DFT results

According to r²SCAN+rVV10 with HSE06 band edges, R-3m Ca2PI(10-11) on I-42d CuGaSe2(110) has a valence band offset (Ca2PI relative to CuGaSe2) of 0.187 eV and a conduction band offset (Ca2PI relative to CuGaSe2) of 1.15 eV.
At the r2SCAN level, TiCo4Ga3 [I4/mmm, tetragonal] shows an in-plane strain for the best match to the MgO(001) substrate without symmetry breaking of 2.1 %, an area of the smallest interface cell matching the MgO(001) substrate to within 2% of 150 Å², a lattice mismatch strain with MgO(001) for the best simple match that retains symmetry of 2.1 % and a strain ε at the optimal simple lattice match with MgO(001) of 2.1 %.
At the r²SCAN with HSE06 band edges level, Ga deposited on AlAs (110) (remark: this method failed a lab check: a barrier's change between two contacts on one III–V crystal; this method failed a lab check: a barrier's change between two nitrides or other such compounds on Si or Ge) shows a φ_Bn of 1.02 eV and a φ_Bp of 0.977 eV.
At the r²SCAN+rVV10 level, orthorhombic ScAlN2 (110) [wurtzite (10-10)] grown on cubic SrF2 (110), fit 2 shows an ideal work of separation (W_sep) of 1.17 J m-2, a shortest nearest-neighbor distance across the interface of 1.87 Å and an interfacial dipole of 1.64 eV.
According to r2SCAN, the (101) surface of TiIrGe [Pnma] has a surface energy σ of 1.85 J m-2.
At the r²SCAN+rVV10 level, C15 MgCu2 (100) grown on tetragonal ZrO2 (001) (remark: this method failed a lab check: work of separation) shows an ideal work of separation (W_sep) of 1.35 J m-2.
According to r²SCAN+rVV10 with HSE06 band edges, rhombohedral NiS (02-21) deposited on rhombohedral ZnPtF6 (01-12) (remark: this method failed a lab check: a barrier's change between two metals on one substrate) has a φ_Bn of 1.34 eV and a φ_Bp of 2.92 eV.
According to r²SCAN with HSE06 band edges, ScSi on GaSb(001) (remark: this method failed a lab check: a barrier's change between two contacts on one III–V crystal; this method failed a lab check: a barrier's change between two nitrides or other such compounds on Si or Ge) has a φ_Bn of 0.175 eV and a φ_Bp of 0.363 eV.